Calculated properties

Ni3GeO4 in Cm, +1% uniaxial strain along [001]
functional: r2SCAN+rVV10
maximum local spin moment: 1.665 μ_B

alpha-CaAlF5, +1.5% shear deformation between [001] and [010]
functional: PBE0@PBE
calculated Eg^dir: 10.17 eV

B1 LiCl
functional: PBEsol0
calculated bandgap: 8.50 eV
experiment: band gap 9.5 eV (NaCl structure, approximate value)

rhombohedral Cd2 Cl1 I3 in R-3m
functional: PBE+D3(BJ)
remark: doubtful
harmonic mean of the directional hole effective masses: 0.745 m_e